Calculated properties

SiO₂(101) surface (α-cristobalite) bearing 4.9 OH/nm² as single silanols, reaction O-H* + Hf(MeCp)2Me(OMe) → O-Hf(MeCp)Me(OMe)* + MeCpH (first ligand exchange), 1.63 nm² cell by ωB97M-V//r2SCAN+rVV10 (remark: r2SCAN+rVV10 missed its lab check on barriers) => activation barrier from the adsorbed state 1.30 eV, relative energy of the transition state (zero = separated reactants) 0.05 eV, reverse activation energy from the adsorbed products 0.93 eV, overall energy barrier including desorption (largest rise from any state to a later one) 1.32 eV
Si(100)(2×1)-H, one H atop each dimer atom, etch step (*Si)SiF3 + H2O(g) → *SiH + SiF3(OH)(g) (H2O breaking the last Si-Si back bond; once the site has reacted with 2 HF), 1.18 nm² cell by r2SCAN+rVV10 (remark: this method missed its lab check on barriers) => intrinsic activation energy (relative to the adsorbed reactant) 1.47 eV, apparent activation barrier relative to the separated reactants 1.21 eV, reverse activation energy from the adsorbed products 2.71 eV, overall barrier including desorption (largest rise from any state to a later one) 1.47 eV
adsorbate-free anatase TiO₂(101), etch step CH2F2(g) → CH2F (on 1 O and 1 Ti) + F (on 1 Ti) (CH2F2 breaking its C-F bond), 1.16 nm² cell by RPBE//r2SCAN+rVV10 (remark: not checked against measurements) => energy barrier from the adsorbed reactants to the transition state 1.49 eV, transition state energy ETS referenced to the free reactants 1.54 eV, reverse activation energy 2.01 eV, largest energy rise from any state to a later one on the reaction profile (overall barrier) 1.54 eV
H-passivated AlN(0001) (2×2) surface with N adatoms, reaction Mg(C5H5)2(g) + H* → MgC5H5* + C5H6(g) (exchange with a surface group; the molecule's C atom bonds to the surface group's H atom, and the rest of the molecule stays on the surface) at a surface N adatom, 1.00 nm² cell by HSE06-D3(BJ)//r2SCAN+rVV10 (remark: not checked against measurements; a higher saddle may lie on the way; the saddle covers only a later part of the step) => Ea from the start of the path 1.33 eV, relative energy of the transition state (zero = separated reactants) 0.26 eV, reverse activation energy from the adsorbed products 0.60 eV, overall energy barrier including desorption (largest rise from any state to a later one) 1.52 eV
otherwise H-covered Si(001)-2×1, reaction GeCl4(g) → GeCl3* + Cl* (dissociative adsorption; GeCl3 goes to the Ge atom and Cl to the Si atom) at the two atoms of one dimer (bare Si and bare Ge), 2.36 nm² cell by r2SCAN+rVV10 (remark: this method missed its lab check on barriers) => activation barrier from the adsorbed state 0.09 eV, relative energy of the transition state (zero = separated reactants) -0.33 eV, reverse activation energy 2.74 eV, maximum uphill energy along the reaction pathway, from any state to any later one 0.09 eV
hydroxylated α-Al2O3(0001), with 15.3 bridging OH per nm², reaction O-Hf(NEtMe)3* + H2O → O-Hf(NEtMe)2(OH)* + HNEtMe (co-reactant's ligand exchange; following O-H* + Hf(NEtMe)4 → O-Hf(NEtMe)3* + HNEtMe; the grafted Hf is bonded to one O and two OH of the surface), 1.37 nm² cell by rev-vdW-DF2//r2SCAN+rVV10 (remark: r2SCAN+rVV10 missed its lab check on barriers) => activation barrier from the adsorbed state 0.85 eV, relative energy of the transition state (zero = separated reactants) 0.22 eV, reverse activation energy from the adsorbed products 1.41 eV
clean Si₀.₅Ge₀.₅(001)-(2×1) strained to Si (−2.0%), reaction B (adatom) + Si (top layer) → B (top layer) + Si (adatom) (an adatom's exchange into the top layer), 2.36 nm² cell by rev-vdW-DF2//r2SCAN+rVV10 (remark: not checked against measurements; one random arrangement of the alloy) => activation energy 0.62 eV, reverse activation energy 1.16 eV
amorphous HfO2 with 6.7 OH per nm², reaction O-[C5H13O2Si]* + Hf(OtBu)4 → O-Hf(OtBu)3* + [C5H13O2Si]OtBu* (Hf(OtBu)4 = tetrakis(tert-butoxo)hafnium) at a full inhibitor layer of trimethoxy(propyl)silane (bound by Si(nPr)(OMe)3 + H* → SiC5H13O2* + CH4O; 2.5 per nm²), 1.19 nm² cell by r2SCAN+rVV10 (remark: not checked against measurements; a higher saddle may lie on the way; an unconfirmed saddle; crowded by its periodic images; one patch of a glass that a learned potential made) => Ea from the adsorbed state 3.04 eV
TiN(111), with a full layer of O in the places of the next N, and H on one O in three, reaction O-H* + SiMe3(NMe2) → O-SiMe3* + HNMe2 (SiMe3(NMe2) = (dimethylamino)trimethylsilane), 0.93 nm² cell by rev-vdW-DF2//r2SCAN+rVV10 (remark: r2SCAN+rVV10 missed its lab check on barriers; a higher saddle may lie on the way) => Ea from the adsorbed state 1.45 eV, ΔETS (vs. separated reactants) 0.33 eV
β-Si3N4(0001) with 6.0 OH and 6.0 NH per nm², reaction MoO2Br2 → MoO2Br2(HO)* (in which the surface's Si-O bond parts, with what it took from the surface in brackets), 1.50 nm² cell by r2SCAN+rVV10 (remark: this method missed its lab check on barriers; the slab has a lower form) => Ea from the adsorbed state 1.60 eV, ΔETS (vs. separated reactants) 0.77 eV
fluorinated w-ZnO(101̄0) (11.9 F/nm²), ligand transfer F* + Sn(acac)2 → acac* + SnF(acac), which hands acac to a top Zn atom (originally bonded to 4 F and 1 O), 1.34 nm² cell by rev-vdW-DF2//r2SCAN+rVV10 (remark: r2SCAN+rVV10 missed its lab check on barriers; a higher saddle may lie on the way; a lower path may exist; the barrier may be largely the molecule's release from another site; the saddle may be that of another motion; the surface is metastable, as it has a lower form; this method's largest rise lies between other states) => intrinsic activation energy (relative to the adsorbed reactant) 0.49 eV, apparent activation barrier relative to the separated reactants -0.87 eV, reverse activation energy from the adsorbed products 0.91 eV
pristine Ge(100) with tilted dimers in a p(2×2) arrangement, reaction PH3 → PH2* + H*, 1.28 nm² cell by optB88-vdW//r2SCAN+rVV10 (remark: r2SCAN+rVV10 missed its lab check on barriers; a lower path may exist) => Ea from the adsorbed state 0.68 eV, ΔETS (vs. separated reactants) -0.16 eV
GaAs(110), with one OH on each top Ga and one H on each top As, etch step *Ga + *OH + HF(g) → *Ga-F + H2O(g) (HF turning OH into H2O), 1.35 nm² cell by r2SCAN+rVV10 (remark: not checked against measurements; the surface is metastable, as it has a lower form) => intrinsic activation energy (relative to the adsorbed reactant) 0.31 eV, apparent activation barrier relative to the separated reactants -0.59 eV, reverse activation energy from the adsorbed products 0.41 eV, overall barrier including desorption (largest rise from any state to a later one) 0.60 eV
hydroxylated hexagonal La2O3(0001), with 10.0 OH per nm², etch step *La + *OH + HBr(g) → *La-Br + H2O(g) (HBr turning OH into H2O), 1.20 nm² cell by HSE06-D3(BJ)//r2SCAN+rVV10 (remark: not checked against measurements; a higher saddle may lie on the way; a lower path may exist; the saddle covers only a later part of the step; the saddle may be that of another motion; the surface has many forms, and lower ones may exist; the surface is metastable, as it has a lower form) => ETS − EIS 0.69 eV, apparent activation barrier relative to the separated reactants -1.75 eV
H-covered 4H-SiC(0001̄) with bilayer steps, apart from the reacting sites, reaction SiH4(g) → SiH3* + H* (dissociative adsorption) at two neighbouring atoms of a step's edge (bare Si and bare Si), 2.62 nm² cell by rev-vdW-DF2//r2SCAN+rVV10 (remark: r2SCAN+rVV10 missed its lab check on barriers; a barrierless path may exist; a spin crossing wasn't calculated; a structure isn't fully relaxed; its electronic state is in doubt) => activation barrier from the adsorbed state -0.07 eV, relative energy of the transition state (zero = separated reactants) -0.34 eV, maximum uphill energy along the reaction pathway, from any state to any later one 0.00 eV
clean W(110), reaction MoOF4 → MoOF3* + F*, 1.13 nm² cell by RPBE//r2SCAN+rVV10 (remark: r2SCAN+rVV10 missed its lab check on barriers; a lower path may exist; other bonds change too; the adsorbed molecule has a nearly broken bond) => Ea from the adsorbed state 0.08 eV